Calculated properties

non-crystalline InGaZnO4, O atom (bonded to 2 In and 1 Zn; 3.74 Å from the defect) at an O vacancy (charge 0; the missing O was bonded to 1 In, 2 Ga and 1 Zn; nearest metals Ga at 1.5 Å, Ga at 1.7 Å, Zn at 2.2 Å, In at 2.4 Å and Ga at 3.5 Å)
functional: LAK on r2SCAN geometries
remark: such values missed their lab check; a learned potential made the glass
oxygen-17 quadrupolar coupling C_Q: 4.20 MHz

amorphous InGaZnO_x (In/Ga/Zn molar ratio 10/1/1), O atom (bonded to 3 In and 1 Ga; 3.04 Å from the defect) at an O vacancy holding one H (charge +1; as H on metal; the missing O was bonded to 2 In and 1 Ga; nearest metals Ga at 2.0 Å, In at 2.4 Å, In at 2.7 Å, In at 3.1 Å and In at 3.3 Å)
functional: HSE06 on r2SCAN geometries
remark: such values missed their lab check; a learned potential made the glass
oxygen-17 quadrupolar coupling C_Q: 3.88 MHz